Calculated properties

PBEsol gives Hf4CN3 (space group C2/m) (started as C2/m (form 1)) a formation energy of -1.76 eV/atom.
MACE-MPA-0 (machine-learned potential) predicts that PtPdFe2 (space group C2/m) has a formation energy of -0.07 eV/atom.
PBEsol predicts that NiIn2 (space group P-3m1) has a formation energy of 0.06 eV/atom.
rev-vdW-DF2 predicts that PbGeAs2 (space group R3m) has a formation energy of 0.13 eV/atom.